Formula & Symmetry & Case & Functional & Remark & Result \\
\hline
B8 AlP & - & - & HSE & - & mean density of states in a window of roughly ±0.4 eV centred on E$_{F}$ 0.105 states/eV per atom \\
Hg2GeSiAs4 & I-4 & Ga substituting for Hg (site 1 of 2), 1 in 8 & r²SCAN & doubtful & ΔE$_{sub}$ -0.28 eV \\
Mg1 Pb2 S1 Se2 & P3m1 & - & GGA-PBEsol & doubtful: the gap is so narrow that the bands may be inverted & electron effective mass m* 0.23 m_0 \\
C6 Si5 Ti1 & R3 & neutral C-on-Si antisite defect (site 1 of 3), 48 atoms per supercell & MN15 & - & calculated maximum bandgap in the neighbourhood of the Fermi energy 4.252 eV; calculated highest occupied to lowest unoccupied eigenvalue gap 4.252 eV \\
CsCl-type RuSi & - & - & r²SCAN+D3(BJ)-ATM+SOC & - & mean density of states in a window of roughly ±0.4 eV centred on E$_{F}$ 0.137 states/eV per atom \\
RbCrS2O8 & P-3 & - & r²SCAN+rVV10 & - & highest spin magnetic moment among all atomic sites 2.565 Bohr magnetons \\
Te3 Ti1 Zr1 & P2$_{1}$/m & - & PET-MAD-S 1.6 (machine-learned potential) & without LO-TO splitting & top zone-centre optical mode 257 cm-1 \\
ordered Ga$_{2.5}$Al$_{0.5}$NAs$_{2}$ & Cm & C substitutional on N (site 1 of 2), 1/6 substitution & HSE03 & - & mean density of states in a window of roughly ±0.4 eV centred on E$_{F}$ 0.099 states/eV per atom \\
Au4 In1 & I4/m & - & LDA & - & calculated electronic band gap 0.00 eV \\
GeRhTe3 & R-3 & sheet, 1 layer & HSE06+D3 & - & ionization potential (IP) 5.16 eV \\
La3 N1 Zn1 & R$\bar{3}$c & (11$\bar{2}$0)-oriented surface, d$_{slab}$ = 10.6 Å & GGA-PBEsol & - & work function φ 2.29 eV \\
Hf2 S4 Te2 V1 & C2/m & - & BEEF-vdW & doubtful: it includes the strain energy of another functional's geometry & formation energy from the elements -1.07 eV per atom \\